Simulation summary

Q: What does r2SCAN+rVV10 give for 4H-SiC(000-1):H (1 ML H on the top C layer) after substitution of 9.2 H nm⁻² by Cl (simulation cell with a 0.98 nm² cross-section parallel to the surface) (remark: a rebuilt layer, which a real surface needn't reach; on the hexagonally stacked one of this polytype's two terraces)?
A: The mean Bader charge (added Cl bonded to 1 Si) is -0.77 e and the mean Cl-Si bond length (added Cl bonded to 1 Si) is 2.036 Å.

Task: estimate the r2SCAN+rVV10 result for GaN(0001) at 3 F per 4 top-layer Ga, in which 1.0 N atoms per nm² have each been replaced by 3 F (simulation cell with a 1.05 nm² cross-section parallel to the surface) (remark: a rebuilt layer, which a real surface needn't reach; the polar slab has an unscreened field).
Answer: mean Bader charge (added F bonded to 2 Ga) -0.76 e and mean F-Ga bond length (added F bonded to 2 Ga) 2.028 Å

Q: What does r2SCAN+rVV10 give for O adsorbed on clean GaAs(110), coverage 0.7 nm⁻² (simulation cell with a 1.35 nm² cross-section parallel to the surface) (remark: a rebuilt layer, which a real surface needn't reach)?
A: The mean Bader charge (added O bonded to 3 Ga) is -1.28 e and the mean O-Ga bond length (added O bonded to 3 Ga) is 1.972 Å.

Task: estimate the r2SCAN+rVV10 result for a rearranged form of hydroxylated tetragonal SrTiO3(001), SrO-ended, with OH that bridge two Sr and lattice OH, after replacing 5.0 OH per nm² by F (1.21 nm² cell).
Answer: mean Bader charge (added F bonded to 2 Sr) -0.85 e and mean F-Sr bond length (added F bonded to 2 Sr) 2.385 Å

Q: What does r2SCAN+rVV10 give for a restructured form of adsorbate-free C54-TiSi2(001) after adsorbing 5.1 I per nm² (simulation cell with a 1.57 nm² cross-section parallel to the surface) (remark: a rebuilt layer, which a real surface needn't reach)?
A: The mean Bader charge (added I bonded to 1 Ti) is -0.46 e and the mean I-Ti bond length (added I bonded to 1 Ti) is 2.621 Å.

Q: What does r2SCAN+rVV10 give for bare buckled-dimer Ge(100), p(2×2) cell, following sulfur adsorption to 3.1 × 10¹⁴ cm⁻² (simulation cell with a 1.28 nm² cross-section parallel to the surface) (remark: a rebuilt layer, which a real surface needn't reach)?
A: The mean Bader charge (added S bonded to 2 Ge) is -0.77 e and the mean S-Ge bond length (added S bonded to 2 Ge) is 2.372 Å.

Task: estimate the r2SCAN+rVV10 result for H-passivated Si(110) (one H per top Si atom) in which 7.2 H/nm² have been swapped for I (simulation cell with a 1.25 nm² cross-section parallel to the surface) (remark: a rebuilt layer, which a real surface needn't reach).
Answer: mean Bader charge (added I bonded to 1 Si) -0.51 e and mean I-Si bond length (added I bonded to 1 Si) 2.454 Å

Q: What does r2SCAN+rVV10 give for hydroxylated bixbyite Y2O3(111) (3.1 bridging OH/nm²) after adsorption of 0.5 HCl/nm² (simulation cell with a 1.94 nm² cross-section parallel to the surface)?
A: The mean Bader charge (added H bonded to 1 O) is 0.56 e and the mean H-O bond length (added H bonded to 1 O) is 0.964 Å.

Q: What does r2SCAN+rVV10 give for the Rh(111) surface carrying 4.0 adsorbed iodine atoms per nm², with no termination before adsorption (simulation cell with a 0.75 nm² cross-section parallel to the surface) (remark: r2SCAN+rVV10's magnetism here may be an artefact)?
A: The mean Bader charge (added I bonded to 3 Rh, in an fcc hollow) is -0.11 e and the mean I-Rh bond length (added I bonded to 3 Rh, in an fcc hollow) is 2.676 Å.

Q: What does r2SCAN+rVV10 give for initially bare CoSi2(111), ending in a Si-Co-Si trilayer, after adsorbing 12.8 O per nm² (1.10 nm² cell) (remark: a rebuilt layer, which a real surface needn't reach)?
A: The mean Bader charge (added O bonded to 2 Si) is -1.67 e and the mean O-Si bond length (added O bonded to 2 Si) is 1.647 Å.

Q: What does r2SCAN+rVV10 give for ZrN(100), initially unterminated, after 2.4 N/nm² were exchanged for 3 F each (simulation cell with a 0.84 nm² cross-section parallel to the surface)?
A: The mean Bader charge (added F bonded to 2 Zr) is -0.76 e and the mean F-Zr bond length (added F bonded to 2 Zr) is 2.150 Å.

Q: What does r2SCAN+rVV10 give for fluorinated MgO(111), 13.1/nm² bridging F, 8.7/nm² adsorbed HF (simulation cell with a 0.92 nm² cross-section parallel to the surface) (remark: a rebuilt layer, which a real surface needn't reach)?
A: The mean Bader charge (added F bonded to 4 Mg, with at least one of those over 0.6 Å above it) is -0.93 e and the mean F-Mg bond length (added F bonded to 4 Mg, with at least one of those over 0.6 Å above it) is 2.088 Å.

Task: estimate the r2SCAN+rVV10 result for HF/hydroxylated β-Ga2O3(010) (HF coverage 5.8 nm⁻², initial terminal OH 5.8 nm⁻², initial bridging OH 5.8 nm⁻²) (simulation cell with a 1.37 nm² cross-section parallel to the surface) (remark: the starting surface has a lower form).
Answer: mean Bader charge (added F bonded to 1 Ga) -0.79 e and mean F-Ga bond length (added F bonded to 1 Ga) 1.911 Å

Q: What does r2SCAN+rVV10 give for AlN(0001) with F:Al(top) = 3:4 after 2.0 HF per nm² have adsorbed (simulation cell with a 1.00 nm² cross-section parallel to the surface) (remark: a rebuilt layer, which a real surface needn't reach; the polar slab has an unscreened field)?
A: The mean Bader charge (added H bonded to 1 N) is 0.44 e and the mean H-N bond length (added H bonded to 1 N) is 1.023 Å.

Q: What does r2SCAN+rVV10 give for diamond(111), with one H on each top C atom, after replacing 13.7 H per nm² by Cl (simulation cell with a 0.88 nm² cross-section parallel to the surface) (remark: this coverage is unstable against its neighbours, or a lower structure was missed)?
A: The mean Bader charge (added Cl bonded to 1 C) is -0.19 e and the mean Cl-C bond length (added Cl bonded to 1 C) is 1.814 Å.

Q: What does r2SCAN+rVV10 give for reconstructed amorphous Si3N4 containing F and NH, after uptake of 6.9 HF per nm² (simulation cell with a 1.16 nm² cross-section parallel to the surface) (remark: a rebuilt layer, which a real surface needn't reach; one patch of a glass that a learned potential made)?
A: The mean Bader charge (added F bonded to 1 Si) is -0.87 e and the mean F-Si bond length (added F bonded to 1 Si) is 1.587 Å.

Task: estimate the r2SCAN+rVV10 result for the Ag(100) surface carrying 24.1 adsorbed oxygen atoms per nm², with no termination before adsorption (simulation cell with a 1.33 nm² cross-section parallel to the surface) (remark: a rebuilt layer, which a real surface needn't reach; the slab may be too thin).
Answer: mean Bader charge (added O bonded to 4 Ag, with at least one of those over 0.6 Å above it) -1.00 e and mean O-Ag bond length (added O bonded to 4 Ag, with at least one of those over 0.6 Å above it) 2.090 Å

Task: estimate the r2SCAN+rVV10 result for initially bare m-WO3(001) after adsorption of 0.9 HF/nm² (simulation cell with a 1.08 nm² cross-section parallel to the surface).
Answer: mean Bader charge (added F bonded to 1 H and 1 W) -0.75 e, mean F-W bond length (added F bonded to 1 H and 1 W) 2.326 Å and mean F-H bond length (added F bonded to 1 H and 1 W) 0.987 Å